First-principles data

- ZrSiO4 (I41/amd), Ni migration by the interstitial mechanism, path: the lowest for long-range travel along one line, charge +2: hybrid DFT (HSE06) (remark: not checked against measurements) migration barrier 0.74 eV, migration volume (positive if pressure raises the barrier) 2.6 Å³
- Hf_Mg-doped MgZnO2 (Pmc21) at 6.25% site fraction, 1.3×10²¹ Hf/cm³, ordered alloy, periodic array of neutral dopants, at the undoped r2SCAN lattice, no spin-orbit coupling: TASK on r²SCAN geometries (remark: the same calculation in HSE06 missed its lab check) Fermi level above the valence band edge 5.022 eV, rise of the absorption edge 1.267 eV, optical effective mass of the electrons 0.598 m_e, unscreened plasma energy 2.47 eV
- a-In-Zn-O (cation ratio In:Zn = 2:1), In atom (with a share of the trapped electrons; neighbours O at 2.12, 2.15, 2.18 and 2.22 Å; nearest metal In at 2.78 Å; 1.96 Å from the defect) at an O vacancy (charge 0; the missing O was bonded to 3 In; nearest metals In at 1.9 Å, In at 2.0 Å, In at 2.5 Å, Zn at 3.0 Å and Zn at 3.1 Å): LAK on r²SCAN geometries (remark: such values missed their lab check, which had only other elements; a learned potential made the glass) quadrupole coupling C_Q of ¹¹⁵In -156 MHz, field-gradient asymmetry η 0.40
- perovskite BaZrO3 with 1 Mg for Ba in 8 formula units, stress-free, space group Amm2: r²SCAN+rVV10 (remark: not checked against measurements) largest displacement of O from its ideal site 0.45 Å
- 2H-molybdenum ditelluride (P6_3/mmc), Sr atom occupying a Mo lattice site: hybrid DFT (HSE06) (remark: this charge state isn't settled) distance from the Sr atom to its nearest neighbour, Te (charge +1) 2.99 Å, displacement of the Sr atom from the lattice site (charge +1) 0.05 Å, distance from the Sr atom to its nearest neighbour, Te (charge 0) 2.99 Å, displacement of the Sr atom from the lattice site (charge 0) 0.03 Å, distance from the Sr atom to its nearest neighbour, Te (charge -1) 3.01 Å, displacement of the Sr atom from the lattice site (charge -1) 0.04 Å
- a-In-Ga-O (cation ratio In:Ga = 1:5), O atom (neighbours Ga at 1.83 Å (which has 4 O), Ga at 1.95 Å (5 O), In at 2.07 Å (4 O); 2.74 Å from the defect) at an O vacancy (charge +2; the missing O was bonded to 1 In and 2 Ga; nearest metals Ga at 2.2 Å, Ga at 2.4 Å, Ga at 2.8 Å, Ga at 2.8 Å and In at 2.9 Å): r²SCAN with a full core hole (remark: such values missed their lab check; a learned potential made the glass) shift of the onset of the O K-edge absorption (relative to the same atom without the defect) 0.16 eV, shift of the centroid of the O K-edge absorption (relative to the same atom without the defect) 0.04 eV
- gaseous AsH2(hmds)⁻, doublet, in loosely held pieces, anion of: (bis(trimethylsilyl)amino)arsine: ωB97X-D3(BJ) zero-point energy 6.583 eV
- single Pb adatom on a free-standing pristine 1H-MoSe2 monolayer: r²SCAN+rVV10 (remark: not checked against measurements; assumes that the spin changes freely) barrier to pass through the sheet from where it lands 5.53 eV